Calculated properties

Q: What does r2SCAN0 give for cubic perovskite caesium magnesium fluoride?
A: The calculated smallest valence-to-conduction band separation at the same k-point is 10.59 eV, the calculated density is 4.91 g/cm³ and the decomposition energy ΔE_d (compound minus competing phases) is 54 meV per atom.

Q: What does HSE give for orthorhombic K₂LiAlN₂ (space group Ibam, orthorhombic)?
A: The calculated smallest valence-to-conduction band separation at the same k-point is 3.39 eV.

Q: What does r2SCAN+D4 give for triclinic Ir₂TeBr₅ (space group P-1, triclinic)?
A: The calculated smallest valence-to-conduction band separation at the same k-point is 1.50 eV.

Q: What does HSE give for BaAg2PbS3 (space group R-3m)?
A: The calculated smallest valence-to-conduction band separation at the same k-point is 1.42 eV, the calculated density is 6.20 g/cm³ and the decomposition energy ΔE_d (compound minus competing phases) is 39 meV per atom.

Q: What does HSE give for trigonal KBe₂Br₂F₃ (space group P321, trigonal)?
A: The calculated smallest valence-to-conduction band separation at the same k-point is 6.27 eV and the calculated density is 2.46 g/cm³.

Q: What does HSE give for tetragonal CsAuI₂Cl (space group I4/mmm, tetragonal)?
A: The calculated smallest valence-to-conduction band separation at the same k-point is 1.02 eV.

Task: estimate the HSE result for rhombohedral CeMgF₆ (space group R-3, rhombohedral).
Answer: calculated smallest valence-to-conduction band separation at the same k-point 5.25 eV

Task: estimate the HSE result for PbLuO2Br (space group Cmcm).
Answer: calculated smallest valence-to-conduction band separation at the same k-point 4.44 eV